Ta3B4 (Immm)
functional: HSE06 hybrid DFT
DOS near EF (about ±0.4 eV): 0.229 states/eV per atom

BaMg6Zn4 (P-6m2), neutral Zn vacancy (8-fold site), 33-atom cell, from the pure elements
functional: DFT (PBEsol)
energy of formation: 1.07 eV

Ag6ZnGa5 (C2/m), neutral Ga vacancy (next to 6 Ag, 5 Ga and 1 Zn), 36-atom cell
functional: r2SCAN meta-GGA
average outward displacement of the defect's nearest neighbors: -0.071 Å
maximum atomic displacement in the host lattice: 0.195 Å

Sn6Se5 (C2/m)
functional: r2SCAN meta-GGA
mean Se–neighbor distance (6 nearest neighbors): 3.009 Å

Ca3Au4Zn2In2 (P-3m1), neutral Au self-interstitial (Au_i), 33-atom cell, μi = μi(pure element)
functional: DFT (PBEsol)
energy of formation: -0.35 eV

IrRhAl4, (010)-oriented film, roughly 7 angstroms thick, using the ordered phase's crystallographic axes, outermost aluminum atoms replaced by platinum
functional: HISS
DOS near EF (about ±0.2 eV): 0.416 states/eV per atom

RbBe4As3 (P4/mmm), neutral Rb vacancy, 32-atom cell, from the pure elements
functional: r²SCAN+D3(BJ)-ATM
energy of formation: 2.36 eV

MoPdRh7 (Imm2)
functional: HSE06 hybrid DFT
DOS near EF (about ±0.4 eV): 0.611 states/eV per atom

MgCd3Zn2S6 (P31m), (10-10) surface, 6.0 Å film
functional: HSE12
valence band maximum below the vacuum level: 7.10 eV

Mg2CdSe2Te (Cmc21)
functional: PET-OMAD-S (machine-learned potential)
G_VRH: 13.32 GPa
E_Hill: 36.22 GPa
ν (Hill average): 0.359
polycrystalline longitudinal sound velocity: 3.764 km/s
polycrystalline shear wave velocity: 1.763 km/s
θD from elastic constants: 192.7 K

BaPdZn2 (R3m), Hg-for-Zn substitution (HgZn) (site 2 of 2), 1 out of 16
functional: AM05
remark: doubtful: it includes the strain energy of another functional's geometry
energy of substitution: -0.11 eV

PdNiGe (10-10) (P-62m), slab thickness = 16.1 Å
functional: HSE12s
E_vac − EF: 4.63 eV

ZnSiSbAs (I212121)
functional: DFT-LDA
harmonic average of the effective mass of holes over crystal directions: 0.093 m_0

La2Zr2O5Te2 (1 0 1) (I4/mmm), slab thickness = 4.1 Å
functional: HSE06 hybrid DFT
valence band maximum below the vacuum level: 4.45 eV

Nb4MoCN4 (P3m1), V substituting for Nb (site 2 of 4), 1 in 16
functional: r2SCAN meta-GGA
unit cell dimension a: 2.937 Å
c lattice constant: 14.29 Å
average distance from the dopant site to its 6 nearest neighbors: 2.181 Å
lattice volume change on a per-atom basis: -0.973 %

ordered Ga0.5Al2.5N2P (Cm)
functional: DD-r²SCANH
theoretical largest Eg near the Fermi energy: 1.564 eV
theoretical energy gap between occupied and unoccupied states: 1.564 eV

ordered Hg0.4Zn0.6Se0.4Te0.6 (11-20) (R3m), slab thickness = 6.5 Å
functional: DFT-LDA
remark: doubtful: it includes the strain energy of another functional's geometry
surface energy: 0.37 J m-2

MgScPd4Ga2 (R-3m)
functional: DFT (PBEsol)
E_f: -0.80 eV/atom

CaBiO2I (1 0 0) (I4mm), slab thickness = 8.0 Å
functional: HSE06 hybrid DFT
valence band maximum below the vacuum level: 5.83 eV

CoPt2Cu (1 1 0) (P4/mmm), slab thickness = 5.7 Å
functional: HSE06 hybrid DFT
remark: doubtful: it includes the strain energy of another functional's geometry
surface energy: 1.85 J m-2

BaAuSbTe3 (P21/m), (010) surface, 4.4 Å film
functional: HSE06 hybrid DFT
surface energy: 0.23 J m-2

V3O7 (Pmmn), neutral vacant vanadium site (Va_V) (8-fold site), in the oxygen-rich limit, using a cell of 40 atoms
functional: r2SCAN meta-GGA
remark: doubtful: it includes the strain energy of another functional's geometry
energy of formation: 0.70 eV

ordered In0.5Ga0.5S (Cm), 2D sheet, 1-layer-thick film
functional: HSE06+D3
cleaving energy: 0.25 J m-2

SrPbTi2O6 (P-1), neutral Li interstitial, 40-atom cell
functional: r²SCAN+rVV10
remark: doubtful
total magnetic moment per cell: 0.000 μ_B
highest spin magnetic moment among all atomic sites: 0.000 μ_B